First-principles data

Compound, Symmetry, Method, Result
PtSnS2Se2, P3m1, PBE+D3(BJ), elastic constant C44 13.89 GPa; Poisson's ratio (Hill average) 0.251
ZrBa2Te4, I4/mmm, PET-OMat-S (machine-learned potential), elastic constant C44 9.07 GPa; Poisson's ratio (Hill average) 0.341; longitudinal speed of sound in a polycrystal 3.159 km/s; transverse speed of sound in a polycrystal 1.551 km/s; elastic Debye temperature 152.3 K